Computed values

BaIr₂O₆ (R3, no. 146) was studied in DFT (r2SCAN), where its average partial charge on barium by Bader partitioning equals 1.67 e, its average partial charge on iridium by Bader partitioning equals 2.05 e and its average partial charge on oxygen by Bader partitioning equals -0.96 e. Within r2SCAN+rVV10, AtH₃LiN (P2₁, no. 4) is found to have an average partial charge on lithium by Bader partitioning of 0.89 e, an average partial charge on nitrogen by Bader partitioning of -1.23 e, an average partial charge on hydrogen by Bader partitioning of 0.39 e and an average partial charge on astatine by Bader partitioning of -0.82 e. BiCoO₆Pt (P-31c, no. 163) was studied in r2SCAN+U, where its average partial charge on bismuth by Bader partitioning equals 2.39 e, its average partial charge on cobalt by Bader partitioning equals 1.57 e, its average partial charge on platinum by Bader partitioning equals 1.79 e and its average partial charge on oxygen by Bader partitioning equals -0.96 e. ScSnTe3 (P21/m) was studied in r2SCAN+rVV10, where its average partial charge on scandium by Bader partitioning equals 1.67 e, its average partial charge on tin by Bader partitioning equals 0.77 e and its average partial charge on tellurium by Bader partitioning equals -0.81 e. Within DFT (r2SCAN), Ge₂Ni₃Sr₂ (Pmma, no. 51) is found to have an average partial charge on strontium by Bader partitioning of 1.29 e, an average partial charge on nickel by Bader partitioning of -0.37 e and an average partial charge on germanium by Bader partitioning of -0.74 e. TaNb2Au2 (I4/mmm) was studied in DFT (r2SCAN), where its average partial charge on tantalum by Bader partitioning equals 0.12 e, its average partial charge on niobium by Bader partitioning equals 0.74 e and its average partial charge on gold by Bader partitioning equals -0.80 e. GaNi₅S (P4/mmm, no. 123) was studied in DFT (r2SCAN), where its average partial charge on nickel by Bader partitioning equals 0.06 e, its average partial charge on gallium by Bader partitioning equals 0.46 e and its average partial charge on sulfur by Bader partitioning equals -0.73 e. Bi₂F₈Rb (C2/m, no. 12) was studied in DFT (r2SCAN), where its average partial charge on rubidium by Bader partitioning equals 0.92 e, its average partial charge on bismuth by Bader partitioning equals 2.43 e and its average partial charge on fluorine by Bader partitioning equals -0.72 e. Within DFT (r2SCAN), CaIrNi₄ (Cmmm, no. 65) is found to have an average partial charge on calcium by Bader partitioning of 1.39 e, an average partial charge on nickel by Bader partitioning of -0.13 e and an average partial charge on iridium by Bader partitioning of -0.87 e. Within r2SCAN+rVV10, Cl₇Sb₃Te (Cm, no. 8) is found to have an average partial charge on antimony by Bader partitioning of 1.43 e, an average partial charge on tellurium by Bader partitioning of -0.26 e and an average partial charge on chlorine by Bader partitioning of -0.57 e. BaF₈Sc₂ (C2/m, no. 12) was studied in DFT (r2SCAN), where its average partial charge on barium by Bader partitioning equals 1.75 e, its average partial charge on scandium by Bader partitioning equals 2.28 e and its average partial charge on fluorine by Bader partitioning equals -0.79 e. SbTaV₂ (Ama2, no. 40) was studied in DFT (r2SCAN), where its average partial charge on tantalum by Bader partitioning equals 0.19 e, its average partial charge on vanadium by Bader partitioning equals 0.52 e and its average partial charge on antimony by Bader partitioning equals -1.22 e. Au₂Cu₅Zn₂ (C2, no. 5) was studied in DFT (r2SCAN), where its average partial charge on copper by Bader partitioning equals 0.10 e, its average partial charge on gold by Bader partitioning equals -0.63 e and its average partial charge on zinc by Bader partitioning equals 0.39 e. C₅H₈N₄O₃ (P2₁, no. 4) was studied in r2SCAN+rVV10, where its average partial charge on carbon by Bader partitioning equals 0.42 e, its average partial charge on hydrogen by Bader partitioning equals 0.34 e, its average partial charge on oxygen by Bader partitioning equals -0.58 e and its average partial charge on nitrogen by Bader partitioning equals -0.77 e. Within DFT (r2SCAN), Pd₂₀Sb₇ (R-3, no. 148) is found to have an average partial charge on palladium by Bader partitioning of -0.22 e and an average partial charge on antimony by Bader partitioning of 0.62 e. Ni₂PtRhSi₂ (P4mm, no. 99) was studied in DFT (r2SCAN), where its average partial charge on nickel by Bader partitioning equals -0.23 e, its average partial charge on rhodium by Bader partitioning equals -0.42 e, its average partial charge on platinum by Bader partitioning equals -0.87 e and its average partial charge on silicon by Bader partitioning equals 0.88 e. AsAu₅ (Amm2, no. 38) was studied in DFT (r2SCAN), where its average partial charge on gold by Bader partitioning equals -0.04 e and its average partial charge on arsenic by Bader partitioning equals 0.19 e. Within r2SCAN+rVV10, C6H10Ag2I2N2S2 (P-1) is found to have an average partial charge on silver by Bader partitioning of 0.37 e, an average partial charge on carbon by Bader partitioning of 0.31 e, an average partial charge on nitrogen by Bader partitioning of -1.26 e, an average partial charge on hydrogen by Bader partitioning of 0.07 e, an average partial charge on sulfur by Bader partitioning of 0.05 e and an average partial charge on iodine by Bader partitioning of -0.44 e. Within DFT (r2SCAN), AuBa₂GeIr (P4/nmm, no. 129) is found to have an average partial charge on barium by Bader partitioning of 1.20 e, an average partial charge on iridium by Bader partitioning of -0.83 e, an average partial charge on gold by Bader partitioning of -1.42 e and an average partial charge on germanium by Bader partitioning of -0.14 e. Within r2SCAN+rVV10, C26H34N4O10 (P-1) is found to have an average partial charge on carbon by Bader partitioning of 0.26 e, an average partial charge on hydrogen by Bader partitioning of 0.34 e, an average partial charge on oxygen by Bader partitioning of -1.27 e and an average partial charge on nitrogen by Bader partitioning of -1.36 e. DyGa₃ (Pm-3m, no. 221) was studied in DFT (r2SCAN), where its average partial charge on dysprosium by Bader partitioning equals 1.34 e and its average partial charge on gallium by Bader partitioning equals -0.45 e. F₆RaV (C2/m, no. 12) was studied in r2SCAN+U, where its average partial charge on radium by Bader partitioning equals 1.82 e, its average partial charge on vanadium by Bader partitioning equals 2.44 e and its average partial charge on fluorine by Bader partitioning equals -0.71 e. Within DFT (r2SCAN), LaLiOS (P4/nmm, no. 129) is found to have an average partial charge on lithium by Bader partitioning of 0.87 e, an average partial charge on lanthanum by Bader partitioning of 2.07 e, an average partial charge on oxygen by Bader partitioning of -1.34 e and an average partial charge on sulfur by Bader partitioning of -1.60 e. Within DFT (r2SCAN), CoLa₂P (Amm2, no. 38) is found to have an average partial charge on lanthanum by Bader partitioning of 1.22 e, an average partial charge on cobalt by Bader partitioning of -0.84 e and an average partial charge on phosphorus by Bader partitioning of -1.61 e. Within DFT (r2SCAN), AgF₆IrPd (P4₂nm, no. 102) is found to have an average partial charge on silver by Bader partitioning of 0.87 e, an average partial charge on palladium by Bader partitioning of 1.25 e, an average partial charge on iridium by Bader partitioning of 1.81 e and an average partial charge on fluorine by Bader partitioning of -0.65 e. C12H22B12Cl12N4 (P-1) was studied in r2SCAN+rVV10, where its average partial charge on carbon by Bader partitioning equals 0.43 e, its average partial charge on hydrogen by Bader partitioning equals 0.09 e, its average partial charge on boron by Bader partitioning equals 0.57 e, its average partial charge on nitrogen by Bader partitioning equals -1.34 e and its average partial charge on chlorine by Bader partitioning equals -0.72 e. Ce₂HfLiS₅ (Cmc2₁, no. 36) was studied in DFT (r2SCAN), where its average partial charge on lithium by Bader partitioning equals 0.87 e, its average partial charge on cerium by Bader partitioning equals 1.83 e, its average partial charge on hafnium by Bader partitioning equals 2.09 e and its average partial charge on sulfur by Bader partitioning equals -1.32 e. Within DFT (r2SCAN), Ba₂ScSn₄Zn₃ (P-4m2, no. 115) is found to have an average partial charge on barium by Bader partitioning of 1.24 e, an average partial charge on scandium by Bader partitioning of 1.43 e, an average partial charge on zinc by Bader partitioning of -0.13 e and an average partial charge on tin by Bader partitioning of -0.88 e. Au₃Cd (Pm-3m, no. 221) was studied in DFT (r2SCAN), where its average partial charge on gold by Bader partitioning equals -0.23 e and its average partial charge on cadmium by Bader partitioning equals 0.69 e. Within DFT (r2SCAN), AlGaPd₂Sr₂ (Ibam, no. 72) is found to have an average partial charge on strontium by Bader partitioning of 1.29 e, an average partial charge on palladium by Bader partitioning of -2.04 e, an average partial charge on gallium by Bader partitioning of 0.10 e and an average partial charge on aluminum by Bader partitioning of 1.40 e. Within DFT (r2SCAN), Mg3PdIn3 (P63/mmc) is found to have an average partial charge on magnesium by Bader partitioning of 1.45 e, an average partial charge on palladium by Bader partitioning of -2.99 e and an average partial charge on indium by Bader partitioning of -0.46 e. CrMo₅W₂ (P2/m, no. 10) was studied in DFT (r2SCAN), where its average partial charge on tungsten by Bader partitioning equals -0.19 e, its average partial charge on molybdenum by Bader partitioning equals 0.00 e and its average partial charge on chromium by Bader partitioning equals 0.36 e.